Calculated properties

Within RPBE//rev-vdW-DF2, the reaction SiH2I2* → SiH2I* + I* on Si-terminated PtSi(011) (axes b < a < c) precovered with 4.4 PF3 per nm² (cell cross-section 1.58 nm^2) (remark: not checked against measurements; the layer rearranges into a lower form than its reference; an adsorbed state may be short-lived; the surface itself rearranges; the layer rearranges into a higher form than its reference, and a lower one may exist; the layer has a lower arrangement that the search missed; the search may have missed a lower arrangement of the layer) is found to have a reaction energy (each species adsorbed separately) of 0.36 eV.
the Mo(N(CH₃)₂)4/O₂ thermal ALD process for Mo on Mo(111) (doses: 10 Pa for 2 s then 100 Pa for 10 s, with 5 s purges) was studied in a mean-field microkinetic model on RPBE//rev-vdW-DF2 (worse than guessing on published processes) (remark: this model missed its lab check; the growth of metal is probably false, as such processes give oxides; the model has no sink for the precursor's carbon, so any that stays limits growth; saturation is unsure, as dense layers rebuild the surface; no growth of Mo, with solid Mo4O11 favoured; that may be false, as this functional puts deposition too far uphill), where its net Mo growth per cycle (100 °C) equals 0.00 atoms/nm², its net Mo growth per cycle (200 °C) equals 0.00 atoms/nm² and its net Mo growth per cycle (300 °C) equals 0.00 atoms/nm².
An O atom (bonded to 2 In and 1 Ga; 3.57 Å from the defect) at an O vacancy (charge +2; the missing O was bonded to 2 In, 1 Ga and 1 Zn; nearest metals Zn at 2.2 Å, Ga at 2.3 Å, In at 2.5 Å, In at 2.5 Å and Ga at 3.2 Å) in amorphous oxide with a metal composition of In:Ga:Zn = 4:1:1 was studied in r2SCAN (remark: such values missed their lab check; a learned potential made the glass; includes a lasting rearrangement of the glass), where its quadrupole coupling C_Q of ¹⁷O equals 5.32 MHz and its field-gradient asymmetry η equals 0.14.
Within HSE06 on r²SCAN+rVV10 geometries, La,Nb-codoped polar orthorhombic ZrO₂ (Pca2₁) with 6.25% La and 6.25% Nb on the cation sites (film orientation (001), biaxial strain -2%, one Zr₂₈La₂Nb₂O₆₄ SQS, switching path: uniform, via tetragonal) (remark: not checked against measurements) is found to have a switching barrier of 23.2 meV per formula unit.